Calculated properties

PBE gives ordered In₀.₈₇₅Ga₀.₁₂₅As₀.₁₂₅Sb₀.₈₇₅ (R3m) (uniaxial [0001] strain of +1.2%) a mean transverse strain of -0.258 %.

PBEsol predicts that CuMnO2 (P-1) (-1.2% biaxial strain in the (100) plane) has a longest distance from Cu to its first shell of neighbours of 1.814 Å and a strain normal to the (100) plane of 1.271 %.

HSE06+D3(BJ) predicts that ordered CdS₀.₆Se₀.₂Te₀.₂ (Imm2) (at 2 gigapascals) has a computed smallest direct gap of 1.435 eV.

r2SCAN predicts that TiZrPbSnO₆ (Imm2) (-2.4% (001) biaxial strain) has a volume of 13.9 Å³/atom.

PBEsol predicts that Cd2MnO4 (Fmmm) has a largest spin moment on one atom of 2.506 μB.

PBEsol gives BiLiPd₂ (Fm-3m) a lowest optical phonon at the zone centre (negative if imaginary) of 92.91 cm⁻¹.

PBEsol gives TiZrLaKO₆ (I-4) a volume of 12.7 Å³/atom.

MACE-MPA-0 (machine-learned potential) predicts that NiPdCoFe (Pmmm) has a bulk modulus of 181 GPa.

PBEsol predicts that Al₂ScN₃ (Immm) has a volume of 9.4 Å³/atom.

r2SCAN+rVV10 gives BN (boron nitride) (Fmm2) a lowest optical phonon at the zone centre (negative if imaginary) of 766.7 cm⁻¹.

rev-vdW-DF2 gives Sb₂PCl (P3m1) a density of 4.944 g/cm³, a mean distance to the nearest neighbour of 2.771 Å, a lattice constant a of 4.049 Å, a lattice constant c of 22.00 Å and a mean distance from the Sb site to its first shell of neighbours of 2.774 Å.

PBE gives NiHfGeSi (Pm) (-2.4% (001) biaxial strain) (remark: doubtful) an energy relative to the unstrained cell of 9.990 meV/atom.